Within Meep, on r2SCAN+rVV10, KIn2Sn3 [P-3m1] is found to have an extinction ratio of the wire grid at 193 nm of 1.5 dB and an optical transmission through the wire-grid polarizer (WGP) at 193 nm of 29 %.
GeSiTe3 [P-1] was studied in Meep, on r2SCAN with the gap of HSE06, where its extinction ratio of the wire grid at 193 nm equals 23.4 dB and its optical transmission through the wire-grid polarizer (WGP) at 193 nm equals 29 %.
Within Meep, on r2SCAN+rVV10, LiBi [Fm-3m] is found to have an extinction ratio of the wire grid at 193 nm of 9.8 dB and an optical transmission through the wire-grid polarizer (WGP) at 193 nm of 24 %.
Fe7Ni5 [P4/mmm] was studied in Meep, on r2SCAN, where its extinction ratio of the wire grid at 193 nm equals 10.2 dB and its optical transmission through the wire-grid polarizer (WGP) at 193 nm equals 23 %.
BaMgSi [P4/nmm] was studied in Meep, on r2SCAN, where its extinction ratio of the wire grid at 193 nm equals 6.5 dB and its optical transmission through the wire-grid polarizer (WGP) at 193 nm equals 24 %.
pilsenite (Bi4Te3) was studied in Meep, on r2SCAN+D4, where its extinction ratio of the wire grid at 193 nm equals 8.3 dB and its optical transmission through the wire-grid polarizer (WGP) at 193 nm equals 22 %.
Mg2Hg [Pnma] was studied in Meep, on r2SCAN, where its extinction ratio of the wire grid at 193 nm equals -2.5 dB and its optical transmission through the wire-grid polarizer (WGP) at 193 nm equals 21 %.
Within Meep, on r2SCAN, Ca3Be2Ge4 [C2/m] is found to have an extinction ratio of the wire grid at 193 nm of 16.6 dB and an optical transmission through the wire-grid polarizer (WGP) at 193 nm of 28 %.
Within Meep, on r2SCAN+rVV10, La3CuN3 [P4/mmm] is found to have an extinction ratio of the wire grid at 193 nm of 31.1 dB and an optical transmission through the wire-grid polarizer (WGP) at 193 nm of 28 %.
Within Meep, on r2SCAN with the gap of HSE06, Er3Fe5O12 garnet is found to have an extinction ratio of the wire grid at 193 nm of 22.1 dB and an optical transmission through the wire-grid polarizer (WGP) at 193 nm of 36 %.
Within Meep, on r2SCAN, Ca6In2O [Fm-3m] is found to have an extinction ratio of the wire grid at 193 nm of 5.0 dB and an optical transmission through the wire-grid polarizer (WGP) at 193 nm of 19 %.
BaV13O18 [P-1] was studied in Meep, on r2SCAN+U with the gap of HSE06, where its extinction ratio of the wire grid at 193 nm equals 12.5 dB and its optical transmission through the wire-grid polarizer (WGP) at 193 nm equals 48 %.
NiO [Fm-3m] was studied in Meep, on r2SCAN+rVV10 with the gap of HSE06, where its extinction ratio of the wire grid at 193 nm equals 24.5 dB and its optical transmission through the wire-grid polarizer (WGP) at 193 nm equals 30 %.
Within Meep, on r2SCAN with the gap of HSE06, Tb3Sb5O12 [I-43m] is found to have an extinction ratio of the wire grid at 193 nm of 30.1 dB and an optical transmission through the wire-grid polarizer (WGP) at 193 nm of 30 %.
GdAgBi2 [P4/nmm] was studied in Meep, on r2SCAN, where its extinction ratio of the wire grid at 193 nm equals 15.6 dB and its optical transmission through the wire-grid polarizer (WGP) at 193 nm equals 28 %.
Tl5Hg2Te5 [C2/m] (gap: HSE06, wavelength: 193, period: 100, width: 30, height: 150) was studied in Meep, on r2SCAN, where its extinction ratio of the wire grid at 193 nm equals 8.9 dB and its optical transmission through the wire-grid polarizer (WGP) at 193 nm equals 23 %.
Ba3Ti3O8 [C2/m] was studied in Meep, on r2SCAN, where its extinction ratio of the wire grid at 193 nm equals 19.2 dB and its optical transmission through the wire-grid polarizer (WGP) at 193 nm equals 36 %.
Sn5Se4 [P21/c] was studied in Meep, on r2SCAN+rVV10 with the gap of HSE06, where its extinction ratio of the wire grid at 193 nm equals 13.7 dB and its optical transmission through the wire-grid polarizer (WGP) at 193 nm equals 29 %.
hexagonal GdInO3 was studied in Meep, on r2SCAN with the gap of HSE06, where its extinction ratio of the wire grid at 193 nm equals 13.6 dB and its optical transmission through the wire-grid polarizer (WGP) at 193 nm equals 47 %.
Within Meep, on r2SCAN, CaGaN [P4/nmm] is found to have an extinction ratio of the wire grid at 193 nm of 19.2 dB and an optical transmission through the wire-grid polarizer (WGP) at 193 nm of 27 %.
Within Meep, on r2SCAN, LiPu4Ir3 [I4/mcm] is found to have an extinction ratio of the wire grid at 193 nm of 14.7 dB and an optical transmission through the wire-grid polarizer (WGP) at 193 nm of 30 %.
Within Meep, on r2SCAN with the gap of HSE06, Ba2InOsO6 [Fm-3m] is found to have an extinction ratio of the wire grid at 193 nm of 15.5 dB and an optical transmission through the wire-grid polarizer (WGP) at 193 nm of 44 %.
Within Meep, on r2SCAN+rVV10, Bi4SeS2 [R-3m] is found to have an extinction ratio of the wire grid at 193 nm of 4.5 dB and an optical transmission through the wire-grid polarizer (WGP) at 193 nm of 19 %.
ordered BaHf0.5Ti0.5O3 [Fm-3m] (gap: G0W0, wavelength: 193, period: 100, width: 30, height: 150) was studied in Meep, on r2SCAN with the gap of G0W0@r2SCAN, where its extinction ratio of the wire grid at 193 nm equals 15.8 dB and its optical transmission through the wire-grid polarizer (WGP) at 193 nm equals 38 %.
SnAs4S7 [P-3m1] was studied in Meep, on r2SCAN with the gap of HSE06, where its extinction ratio of the wire grid at 193 nm equals 9.3 dB and its optical transmission through the wire-grid polarizer (WGP) at 193 nm equals 25 %.
Fe3Co4Si [I4/mmm] was studied in Meep, on r2SCAN, where its extinction ratio of the wire grid at 193 nm equals 21.6 dB and its optical transmission through the wire-grid polarizer (WGP) at 193 nm equals 27 %.
Within Meep, on r2SCAN+rVV10, ordered Cd0.5Zn0.5SnSb2 [I-4] (gap: own, wavelength: 193, period: 100, width: 30, height: 150) is found to have an extinction ratio of the wire grid at 193 nm of 10.2 dB and an optical transmission through the wire-grid polarizer (WGP) at 193 nm of 27 %.
Within Meep, on r2SCAN+rVV10 with the gap of HSE06, CuIn3Sb2Te2 [P-4m2] is found to have an extinction ratio of the wire grid at 193 nm of 15.7 dB and an optical transmission through the wire-grid polarizer (WGP) at 193 nm of 29 %.
V2(SO4)3 [P2_1/c] was studied in Meep, on r2SCAN+U with the gap of HSE06, where its extinction ratio of the wire grid at 193 nm equals 6.4 dB and its optical transmission through the wire-grid polarizer (WGP) at 193 nm equals 65 %.
orthorhombic SrHfO3 [Pnma] was studied in Meep, on r2SCAN with the gap of HSE06, where its extinction ratio of the wire grid at 193 nm equals 7.3 dB and its optical transmission through the wire-grid polarizer (WGP) at 193 nm equals 53 %.
LiCrGe2O6 [C2/c] was studied in Meep, on r2SCAN+U with the gap of HSE06, where its extinction ratio of the wire grid at 193 nm equals 6.4 dB and its optical transmission through the wire-grid polarizer (WGP) at 193 nm equals 66 %.
Within Meep, on r2SCAN, Ti5Te4 [I4/m] is found to have an extinction ratio of the wire grid at 193 nm of 25.8 dB and an optical transmission through the wire-grid polarizer (WGP) at 193 nm of 29 %.